Simulation summary

Formula & Theory & Remark & Result & observed \\
\hline
Zr$_{5}$Si$_{3}$/Si(111) Schottky contact & r2SCAN with HSE06 band edges & - & n-SBH 0.423 eV; p-SBH 0.696 eV & - \\
Ba/GaAs(110) Schottky contact & r2SCAN with HSE06 band edges & this method failed a lab check: a barrier's change between two contacts on one III–V crystal; this method failed a lab check: a barrier's change between two nitrides or other such compounds on Si or Ge & n-SBH 0.644 eV; p-SBH 0.582 eV & Ba on GaAs: Schottky barrier for electrons = 1.05 eV ((100) face, n-type, clean surface, C-V) \\
Fm$\bar{3}$m Cu(100)/P2/c ScNbO$_{4}$(010) & r2SCAN+rVV10 with HSE06 band edges & this method failed a lab check: a barrier's change between two metals on one substrate & n-SBH 0.929 eV; p-SBH 4.21 eV & - \\
F$\bar{4}$3m NiMnSb(110)/Imma Zn$_{2}$SnO$_{4}$(010) [spinel (110)] & r2SCAN+rVV10 with HSE06 band edges & this method failed a lab check: a barrier's change between two metals on one substrate & n-SBH 0.175 eV; p-SBH 2.64 eV & - \\
Fm-3m Al(111) on Pmn21 Ag3PS4(010) & r2SCAN+rVV10 with HSE06 band edges & this method failed a lab check: a barrier's change between two metals on one substrate & n-SBH 0.968 eV; p-SBH 1.33 eV & - \\
Pb(111) in contact with HfO$_{2}$(101) (tetragonal zirconia structure) & r2SCAN+rVV10 with HSE06 band edges & - & n-SBH 1.91 eV & - \\
P-3m1 TiSe2(0001) on I222 Ag2BaSnSe4(001) & r2SCAN+rVV10 with HSE06 band edges & this method failed a lab check: a barrier's change between two metals on one substrate & n-SBH 0.825 eV; p-SBH 0.0476 eV & - \\
Cu(111) in contact with Al$_{2}$O$_{3}$(100) (β-gallia structure) & r2SCAN+rVV10 with HSE06 band edges & - & n-SBH 2.88 eV & Cu on Al2O3 (amorphous): Schottky barrier for electrons = 3.6 eV (ALD film on (100) Si, not crystallized, internal photoemission) \\
P2$_{1}$/m ZrTe$_{3}$(10$\bar{1}$)/Fm$\bar{3}$m CaF$_{2}$(110) & r2SCAN+rVV10 with HSE06 band edges & this method failed a lab check: a barrier's change between two metals on one substrate & n-SBH 4.97 eV; p-SBH 4.52 eV & - \\
Fm$\bar{3}$m Ag(111)/P$\bar{3}$m1 MgCl$_{2}$(0001) & r2SCAN+rVV10 with HSE06 band edges & this method failed a lab check: a barrier's change between two metals on one substrate & n-SBH 1.88 eV; p-SBH 5.12 eV & - \\
P63/mmc MnBi(10-10) on Fm-3m KI(110) & r2SCAN+rVV10 with HSE06 band edges & this method failed a lab check: a barrier's change between two metals on one substrate & n-SBH 1.92 eV; p-SBH 2.79 eV & - \\
Pnma Cr$_{3}$C$_{2}$(001)/Cmc2$_{1}$ Si$_{2}$N$_{2}$O(110) & r2SCAN+rVV10 with HSE06 band edges & this method failed a lab check: a barrier's change between two metals on one substrate & n-SBH 3.43 eV; p-SBH 3.23 eV & - \\
Im-3m Cs(100) on Fm-3m SrS(100) & r2SCAN+rVV10 with HSE06 band edges & this method failed a lab check: a barrier's change between two metals on one substrate & n-SBH 0.0994 eV; p-SBH 3.32 eV & - \\
Fm$\bar{3}$m Ag(110)/I$\bar{4}$3d Sc$_{4}$C$_{3}$(110) & r2SCAN+rVV10 with HSE06 band edges & this method failed a lab check: a barrier's change between two metals on one substrate & n-SBH 1.09 eV; p-SBH -0.125 eV & - \\
P4$_{2}$/mnm CrO$_{2}$(101)/P$\bar{3}$c1 Mg$_{4}$Ta$_{2}$O$_{9}$(0001) & r2SCAN+rVV10 with HSE06 band edges & this method failed a lab check: a barrier's change between two metals on one substrate & n-SBH 4.99 eV; p-SBH 0.898 eV & - \\
1L-PtS$_{2}$ in contact with Re(0001) & r2SCAN+rVV10 with HSE06 band edges & this method failed a lab check: a barrier's change between two contacts, against spectra & n-SBH 1.25 eV; p-SBH 1.40 eV & - \\
Im$\bar{3}$m Ta(110)/Pnma BaCu$_{2}$Se$_{2}$(100) & r2SCAN+rVV10 with HSE06 band edges & this method failed a lab check: a barrier's change between two metals on one substrate & n-SBH 1.11 eV; p-SBH 0.579 eV & - \\
1L-SnSe in contact with 1T-TaS$_{2}$ & r2SCAN+rVV10 with HSE06 band edges & this method failed a lab check: a barrier's change between two contacts, against spectra & n-SBH 1.45 eV; p-SBH 0.0921 eV & - \\
Fm$\bar{3}$m ScAs(100)/Pnma Sb$_{2}$Se$_{3}$(100) & r2SCAN+rVV10 with HSE06 band edges & this method failed a lab check: a barrier's change between two metals on one substrate & n-SBH 0.234 eV; p-SBH 1.11 eV & - \\
Fm$\bar{3}$m Cu(100)/I4/mmm Ca$_{4}$Sb$_{2}$O(001) & r2SCAN+rVV10 with HSE06 band edges & this method failed a lab check: a barrier's change between two metals on one substrate & n-SBH 0.260 eV; p-SBH 1.10 eV & - \\
Fm-3m Ag(111) on P4/mbm KAlF4(001) & r2SCAN+rVV10 with HSE06 band edges & this method failed a lab check: a barrier's change between two metals on one substrate & n-SBH 5.53 eV; p-SBH 4.16 eV & - \\
P4/mmm MnPt(101)/Pmc2$_{1}$ AlInN$_{2}$(010) [wurtzite (10-10)] & r2SCAN+rVV10 with HSE06 band edges & this method failed a lab check: a barrier's change between two metals on one substrate & n-SBH 0.870 eV; p-SBH 1.65 eV & - \\
Im$\bar{3}$m Ta(100)/I4$_{1}$/a BaAu$_{2}$O$_{4}$(100), lattice match 2 & r2SCAN+rVV10 with HSE06 band edges & this method failed a lab check: a barrier's change between two metals on one substrate & n-SBH 0.632 eV; p-SBH 2.37 eV & - \\
Cmcm SrSn(010)/I4/mmm Li$_{2}$CN$_{2}$(100), lattice match 2 & r2SCAN+rVV10 with HSE06 band edges & this method failed a lab check: a barrier's change between two metals on one substrate & n-SBH 1.49 eV; p-SBH 3.43 eV & - \\